Simulation summary

crystal	symmetry	case	theory	net magnetization [μB per atom]
Ti4IrCo	P4/mmm	-	BLYP	0.03
CrCoNiPt	Pmmm, #47	-	HISS	1.84
(110) CoPd2Al3 surface	P4/mmm, #123	4.1 Å thick	GGA-PBEsol	0.17
(100) Mn2Pd3Au6 surface	C2/m, #12	8.6 Å thick	WC	0.83
CuAlF6	R-3	(11-20) surface, 9.7 Å film	GGA-PBEsol	0.12
(001) Mn2Ni4Zn3 surface	C2/m, #12	22.1 Å thick	GGA-PBEsol	0.83
(11-20) Co2AgAl surface	P-6m2, #187	6.7 Å thick	HSE	0.97
(100) FeCo5Ni2 surface	I4/mmm, #139	6.9 Å thick	r²SCAN+rVV10	1.75